We ran ωB97M-V//PBE0-D3(BJ) on the gas-phase reaction AlH2(OiPr) → AlH2(OH) + propene (remark: not checked against measurements) and found that its heat of reaction at 298 K (ΔH, negative if exothermic) is 56.9 kJ/mol, its Gibbs free energy of reaction at 298 K and 1 bar is 7 kJ/mol, its Gibbs free energy of reaction at 500 K and 1 bar is -28 kJ/mol and its Gibbs free energy of reaction at 700 K and 1 bar is -63 kJ/mol.

When Re substituting for Mo in 2H-MoSe2 in P6_3/mmc is calculated with DFT-HSE06 (remark: spin-orbit coupling matters here, and is left out; less sure for a partly filled d or f shell), the (+/0) charge transition level above the VBM is 0.94 eV and the (+/0) charge transition level below the CBM is 0.47 eV.

We ran a collision-limit estimate on CCSD(T)//PBE0-D3(BJ) on the gas-phase reaction TiCp2Cl2 → TiCpCl2 + Cp (remark: not checked against measurements) and found that its upper bound on log10(k∞/s⁻¹) at 200 °C is -6.9, its upper bound on log10(k∞/s⁻¹) at 300 °C is -2.0 and its upper bound on log10(k∞/s⁻¹) at 400 °C is 1.4.

When one extra H2O molecule (intact or dissociated into two OH groups) in amorphous In-Ga-Zn-O (In:Ga:Zn = 1:3:6) is calculated with DD-PBE0 (remark: a learned potential made the glass; not checked against measurements, and a related check on crystals missed), the standard deviation over sites beside voids of the energy as two hydroxyls less that as the whole molecule is 0.36 eV.

We ran r2SCAN+rVV10 on a freestanding (100)-oriented tetragonal ZrO2 (P42/nmc) thin film with a thickness of 8 cation layers (indexed with a = 3.6 Å, b = 3.6 Å, c = 5.2 Å, coverage of 1 HCl per 37 Å² on each surface) (remark: not checked against measurements; rough, as the bare film leaves this phase) and found that its average adsorption energy E_ads per HCl molecule, referenced to the clean slab (negative if favourable) is -2.026 eV.

When the reaction Si-H* + Ru(tmm)(CO)3 → Si-Ru(CO)3(tmm·H)* (Ru(tmm)(CO)3 = tricarbonyl(trimethylenemethane)ruthenium) on 2×1-reconstructed Si(100) with both atoms of each dimer terminated by one H apiece (1.18 nm² periodic slab model) is calculated with HSE06-D3(BJ)//r2SCAN+rVV10 (remark: r2SCAN+rVV10 missed its lab check on barriers; from a constrained structure, not a true saddle), the energy barrier with respect to the adsorbed state is 1.59 eV and the apparent barrier (transition state vs. separated reactants) is 1.10 eV.

We ran r2SCAN+rVV10 on rescaled rev-vdW-DF2 geometries on substitutional S at a site 2.3 Å below the Pd(111) surface (optimized geometry has S off its nominal site) (remark: the same calculation in rev-vdW-DF2 missed its lab check on pure metals) and found that its substitutional formation energy E_f (μ_S from gaseous H2S minus H2, μ_Pd from bulk solid Pd) is -0.24 eV and its energy of the impurity at this site relative to the same kind of site 4.5 Å deep (negative means more stable here) is -0.23 eV.

When the reaction MoO2Cl2 → MoO2Cl* + Cl* on hydroxylated m-HfO2(-111) (2.3 terminal OH/nm², 2.3 bridging OH/nm²) (1.31 nm² supercell, gas pressure 10 Pa) is calculated with transition-state theory on ωB97M-V//r2SCAN+rVV10 (remark: r2SCAN+rVV10 missed its lab check on sticking probabilities; no saddle was found; other bonds change too; the product can fall back, so it assumes a further step that takes 1 s), the log10 of the net rate per site in s⁻¹ at 150 °C, ignoring competing reactions is -0.6, the log10 of the net rate per site in s⁻¹ at 250 °C, ignoring competing reactions is -0.3, the log10 of the net rate per site in s⁻¹ at 350 °C, ignoring competing reactions is -0.1 and the log10 of the net rate per site in s⁻¹ at 450 °C, ignoring competing reactions is 0.1.

We ran HSE06 ΔSCF on r2SCAN+rVV10 geometries on an O atom (in HMoO3; bonded to Mo, and to Ga of the surface) of the adsorbed product of the step O-MoO2Cl* + H2O → O-MoO2(OH)* + HCl (earlier: MoO2Cl2 binds at O-H and loses Cl as HCl) on amorphous InGaZnO4 with 6.9 OH groups/nm² (adsorption density 0.86 nm⁻²) (remark: not checked against measurements; one small patch, and a learned potential made the glass; the surface is metastable, as it has a lower form; the product may have lower forms) and found that its O 1s binding energy minus that of O bonded to Mo in gaseous MoO2Cl2 is -2.29 eV.

We ran LAK with a full core hole on r2SCAN geometries on an O atom (of a hydroxyl; neighbours Zn at 1.99 Å (which has 4 O), Zn at 2.04 Å (5 O), Zn at 2.14 Å (5 O); H at 0.984 Å; 0.98 Å from the defect) at interstitial H (charge +1; as a hydroxyl; nearest metals Zn at 2.3 Å, Zn at 2.4 Å, Zn at 2.4 Å, Zn at 2.6 Å and Zn at 2.7 Å) in amorphous indium gallium zinc oxide with an atomic ratio of In:Ga:Zn = 1:1:4 (1 eV broadening, energies calibrated against the measured ZnO peak) (remark: such values missed their lab check; a learned potential made the glass; includes a lasting rearrangement of the glass) and found that its oxygen K-edge XAS onset (0.25 Mb cross-section threshold) is 533.96 eV, its O K-edge XAS centroid (528–548 eV) is 539.40 eV and its O K-edge XAS peak position (only peak) is 537.2 eV.

When the Ruddlesden-Popper phase Ca3Ti2O7 ((001) film at +2% biaxial strain, space group Cmc21, the ideal Ruddlesden-Popper cell's axes a ≤ b, single domain at 0 K and fixed strain) is calculated with DFT-PBEsol (remark: the same calculation in r2SCAN+rVV10 missed its lab check; the cell is polar, so this may be a frozen ferroelectric's response), the directionally averaged static relative permittivity εr is 45.4, the zero-frequency dielectric constant for E ⊥ film plane is 23.2, the static dielectric constant ε0 in the a direction is 56.5, the static relative permittivity along the b axis is 56.5 and the static dielectric tensor component εcc is 23.2.

When a pair of neutral B and As atoms in vacuum (projectile: As, target: B at rest, energy: lab frame, scattering: classical, potential: repulsive part, state: lowest found) is calculated with scalar-relativistic r2SCAN (remark: not checked against measurements), the Sn at 793 eV is 370 eV Å², the Sn at 2379 eV is 592 eV Å², the Sn at 7931 eV is 902 eV Å² and the Sn at 23792 eV is 1080 eV Å².

We ran r2SCAN+rVV10 on GaN (wurtzite), In content 16.7% of cation sites (film orientation (0001), -2% biaxial strain, Ga40In8N48 simulation cell, one quasi-random structure) (remark: not checked against measurements) and found that its piezoelectrically stiffened longitudinal sound velocity along the c axis is 7.91 km/s.

We ran PBEsol on HSE06+D3(BJ) geometries on an O dangling bond (backed by one Hf) (charge +1; 2.4 Å into the amorphous HfO2 from the interface; nearest its centre are O at 0.0 Å, O at 1.4 Å and Hf at 2.0 Å) in a stack of amorphous HfO2 on monolayer MoS2 (remark: atoms' shifts narrowly missed their lab check; one small model of the interface; atoms move off their sites) and found that its change in initial-state Hf 4f binding energy caused by the defect at one atom 3.0 Å from its centre is 0.08 eV, its change in initial-state O 1s binding energy caused by the defect at one atom 3.1 Å from its centre is 0.34 eV, its change in initial-state Hf 4f binding energy caused by the defect at one atom 3.2 Å from its centre is 0.25 eV, its initial-state ΔBE(Hf 4f) due to the defect (single atom, lower ΔBE of 2 site types 3.3 Å from defect center) is 0.04 eV, its defect-induced ΔEB(Hf 4f) (initial state, one atom 3.3 Å from the defect center, higher of 2 distinct values there) is 0.40 eV and its initial-state ΔBE(O 1s) due to the defect (single atom, lower ΔBE of 2 site types 3.4 Å from defect center) is 0.11 eV.

When gaseous SiH2(NEt2)2⁺ (doublet, cation of: bis(diethylamino)silane (BDEAS)) is calculated with ωB97X-D3(BJ), the distance between the central Si atom and a coordinating H atom is 1.474 Å, the shortest Si–N bond length (central atom to ligand) is 1.674 Å, the longest Si–N distance from the central atom to a ligand is 1.856 Å, the angle between two Si–H bonds is 116 deg, the minimum bond angle θ(H–Si–N) is 101 deg and the largest ∠H–Si–N is 114 deg.

When the gas-phase dissociative electron attachment e⁻ + AlH2(NMe2) → AlH2 + NMe2⁻ is calculated with B2GP-PLYP-D3(BJ)//ωB97X-D3(BJ) (remark: not checked against measurements), the thermochemical threshold at 0 K is 3.62 eV.